Calculated properties

r2SCAN meta-GGA run on initially bare Si(100), with buckled dimers (p(2×2)), then modified (added HCl: 3.4 per nm²), recoil ejection of H from the surface, kick along the outward normal to the H atom, which has 1 H-Si bond to the surface and lies 0.52 Å below the highest atom, 1.18 nm² cell at 0 K finished: H–Si distance (bond to the surface, before recoil) = 1.49 Å, Bader charge on the kicked H atom before the kick = -0.60 e
HSE06 on r²SCAN geometries run on amorphous 2:1:3 indium-gallium-zinc oxide, Zn atom (bonded to 4 O; 3.45 Å from the defect) at an O vacancy (charge +2; the missing O was bonded to 2 In and 2 Zn; nearest metals In at 2.4 Å, In at 2.4 Å, Zn at 2.6 Å, Zn at 3.4 Å and Zn at 3.5 Å) (remark: such values missed their lab check; a learned potential made the glass) finished: nuclear quadrupole coupling constant C_Q of ⁶⁷Zn = 28.7 MHz
RPBE//rev-vdW-DF2 run on reaction Rh(acac)3* + O* → Rh(CH3C(O)CHC(CH2)O)(acac)2* + OH* on Rh(211) precovered with 5.6 O per nm², 1.78 nm² cell, acac: acetylacetonate (remark: the layer rearranges into a higher form than its reference, and a lower one may exist) finished: activation energy relative to the separately adsorbed reactants = 1.73 eV
PW6B95-D3(BJ)//ωB97X-D3(BJ) run on post-reaction complex of the gas-phase protolysis ScH2Br + H2 → ScH3 + HBr, in the singlet electronic state (remark: not checked against measurements) finished: relative enthalpy ΔH at 298 K (isolated reactants taken as zero) = 183.4 kJ/mol
LAK on r²SCAN geometries run on a-InGaZnO4 at a low density of 5.24 g/cm³, In atom (neighbours O at 2.05, 2.09 and 2.14 Å; nearest metal Zn at 3.03 Å; 3.3 Å from the defect) with the most spin in its sphere at an O vacancy holding one H (charge 0; as H on metal; the missing O was bonded to 2 In and 2 Zn; nearest metals Zn at 1.8 Å, Zn at 2.0 Å, Ga at 3.3 Å, In at 3.3 Å and In at 3.4 Å) (remark: not checked against measurements; a learned potential made the glass; it may ionize in a larger cell; the isotropic part lacks core polarization; this form is never the stable one in HSE06) finished: isotropic hyperfine interaction with the indium-115 nucleus = 5440 MHz, weakest principal hyperfine coupling to the indium-115 nucleus = 5359 MHz, principal value of A(¹¹⁵In) with the second-largest magnitude = 5366 MHz, ¹¹⁵In HFCC (largest-magnitude principal component) = 5594 MHz
r2SCAN meta-GGA run on amorphous ternary oxide containing indium and zinc in a mole ratio of 5 to 1, O atom (bonded to 4 In; 1.79 Å from the defect) at an O vacancy (charge +2; the missing O was bonded to 3 In; nearest metals In at 2.1 Å, In at 2.1 Å, In at 2.7 Å, Zn at 3.0 Å and In at 3.8 Å) (remark: not checked against measurements; a learned potential made the glass; without the cell's charged background, about 0.2 eV higher per unit of positive charge; with the core hole its sign may differ) finished: initial-state oxygen 1s core-electron binding energy minus its mean value in the film without defects = 0.31 eV, initial-state O 1s core-level shift (CLS) from the same atom's binding energy in the pristine structure = 0.12 eV
r²SCAN+rVV10 run on a Si dangling bond (backed by three C) near the interface of SiO2 on the polar faces of 4H-SiC, 0.8 Å into the 4H-SiC from interface 1, the Si face, (0001), of 4H-SiC against SiO2, total charge 0, reaction: Si-H + H′2 → Si-H′ + HH′ (remark: one path at one site in one model; an end point may not be fully relaxed; the products have a lower arrangement; the same calculation in HSE06 missed its lab check) finished: reverse activation energy = 2.62 eV
r²SCAN+rVV10 run on non-crystalline HfO2, reaction Hf-O + H2S → Hf-SH + H-O of one molecule with one Hf-O bond, for one 2.28 Å bond chosen as representative, with 8 O around the Hf under attack and 4 Hf around the leaving O, at 90°, 97° and 100° to the bond (remark: a learned potential made the glass; other bonds change too; the molecule falls apart with no barrier; includes a lasting rearrangement of the glass) finished: ZPVE contribution to the reaction energy ΔEr (w.r.t. the gas-phase reactant and guest-free glass) = 0.18 eV
ωB97M-V//ωB97X-D3(BJ) run on gaseous Co(CO)(PMe3), name: carbonyl(trimethylphosphine)cobalt (remark: not checked against measurements) finished: ionization energy (adiabatic) = 5.39 eV
RPBE + harmonic transition-state theory on rescaled r²SCAN geometries and vibrations run on PtAl2 (Fm-3m), interstitial Br (Br_{i}) diffusion, in its equilibrium configuration Br kicks out a host Pt atom and occupies its site (remark: not checked against measurements; the lowest interstitial has a host atom off its site, which may take a high barrier to reach; in the undisturbed crystal it would dissolve less, bind to vacancies much more strongly and perhaps move faster; one saddle of the network is mostly a move of host atoms, with an assumed prefactor; reaching this path from the most stable site may cost more) finished: common logarithm of the diffusion constant in m² s⁻¹ at 100 °C = -37.2, common logarithm of the diffusion constant in m² s⁻¹ at 400 °C = -23.5, common logarithm of the diffusion constant in m² s⁻¹ at 800 °C = -17.2, diffusion activation energy Q (from the slope of the Arrhenius plot at 400 °C) = 2.26 eV, base-10 logarithm of the Arrhenius prefactor for diffusion in m²/s at 400 °C = -6.6
DLPNO-CCSD(T)/CBS//B3LYP-D4 plus ωB97M-V/SMD solvation run on aqueous reaction that forms 2 mol of SiF(OH)3 from 1 mol each of HF and Si(OH)3(OSiF(OH)2), 1 M undissociated species in pure water, implicit solvent only (remark: checked against only a few measurements; the continuum hydrates HF too weakly) finished: change in Gibbs energy on reaction at 25 °C = -31.2 kJ/mol
r²SCAN with semicore states run on amorphous 3:2:1 indium-gallium-zinc oxide, In atom (bonded to 6 O at 2.04 to 2.35 Å) (the higher in coupling of 2 such), quenched structure 5, no defects (remark: such values missed their lab check, which had only other elements; a learned potential made the glass) finished: ¹¹⁵In quadrupolar coupling constant C_Q = 297 MHz
DD-RSH-CAM run on B4C (Cm), Ar at an interstitial site (remark: the carriers may be the host's own; a lower state may be missing; the guest may have taken a host atom's site; this method missed its lab check) finished: highest thermodynamically stable charge state = 2 e, q_min (lowest stable charge state) = -2 e
r²SCAN+rVV10 run on one F atom on free-standing graphene with a single C vacancy whose 3 rim atoms are replaced by N (remark: barely checked against measurements) finished: adsorption energy E_ads at the most favourable site (referenced to the free atom, positive means bound) = 2.51 eV, deepest-site binding energy relative to ½ F2 (negative if favourable) = -1.67 eV, relative stability vs an adatom on the pristine sheet at the deepest site (negative = more stable) = -1.00 eV
r²SCAN+rVV10 run on (Mg, Ti)-codoped w-AlN with Mg on 16.7% and Ti on 16.7% of cation sites, (0001) film, equibiaxial strain +2%, one SQS realization (Al32Mg8Ti8N48), lowest unconstrained path found for polarization switching in 48 f.u. (remark: not checked against measurements) finished: ferroelectric switching barrier = 60.8 meV per formula unit
RPBE + harmonic transition-state theory on rescaled rev-vdW-DF2 geometries and vibrations run on inward migration of oxygen at the stepped (211) surface of iridium, O overlayer of areal density 5.5 nm⁻² (4 atoms per cell), most weakly held atom penetrating from its optimal site no more than 2.15 Å beneath the surface to its optimal site 2.15 to 4.3 Å beneath it, remainder left adsorbed (remark: not checked against measurements) finished: decimal logarithm of the rate constant k in reciprocal seconds at 200 °C = -20.5, decimal logarithm of the rate constant k in reciprocal seconds at 300 °C = -14.6, decimal logarithm of the rate constant k in reciprocal seconds at 400 °C = -10.5